Simulation summary

r2SCAN predicts that the (11-24) surface of Ho2In (P63/mmc) (remark: perhaps lowered by a distortion) has a surface energy γ of 1.1 J m⁻².
r2SCAN predicts that Lu7Nb8CrC16 (P-1) has a V/N of 12 Å³ per atom.